Simulation summary

compound; space group; case; functional; remark; result
diamond cubic Si; Fd-3m; Sb on Si's site next to Se on Si's site; hybrid DFT (HSE06); shallow levels aren't counted; "highest stable charge state 2 e; lowest stable charge state 0 e"
stibnite-type Bi2S3; -; (101)-oriented surface, terminated by S over S; r²SCAN+rVV10; -; displacement of surface sulfur atoms away from the middle of the slab -1.10 Å
Bi4Ge0.5Sn0.5Te7; P-3m1; random mixed crystal; hybrid DFT (HSE06); -; calculated E_gap 0.87 eV
monoclinic indium gallium zinc oxide (InGaZnO4); P2/m; O-site N, chemically ordered alloy; PBE0; -; metastable (3+/2+) triple donor level above the valence band 1.41 eV